Calculated properties

vdW-DF3-opt1 run on trigonal Ga₅InP₅Sb [P3m1] finished: ΔH_f = -0.26 eV atom⁻¹
GGA-PBEsol run on cubic Cu₄PtTa [F4̄3m] finished: ΔH_f = -0.19 eV atom⁻¹
r²SCAN+SOC run on FrK3I4 [Cmmm] finished: ΔH_f = -1.80 eV atom⁻¹
SevenNet-l3i5 (machine-learned potential) run on rhombohedral F₃K₃O₃Te [R3] finished: ΔH_f = -2.02 eV atom⁻¹
LDA run on orthorhombic CSiTiV [Pmm2] (remark: doubtful: it includes the strain energy of another functional's geometry) finished: ΔH_f = -0.30 eV atom⁻¹
GGA-PBEsol run on monoclinic CdCs₂F₆Rb [C2/m] finished: ΔH_f = -2.32 eV atom⁻¹
r²SCAN run on Sn3Ge8Si [P3m1] finished: ΔH_f = 0.09 eV atom⁻¹
HSE06 run on tetragonal AgMg₆Rh [I4/mmm] finished: ΔH_f = -0.24 eV atom⁻¹